According to HSE06 on r2SCAN geometries, an O atom (bonded to 1 In, 2 Ga and 1 Zn; 2.88 Å from the defect) at interstitial H (charge -1; as H on metal; nearest metals Zn at 1.6 Å, In at 2.1 Å, Ga at 2.3 Å, Ga at 2.9 Å and Ga at 3.0 Å) in amorphous InGaZnO₄ quenched at 270 K/ps (remark: such values missed their lab check; a learned potential made the glass; usually not the lowest form at this charge) has a nuclear quadrupole coupling constant C_Q of ¹⁷O of -3.25 MHz.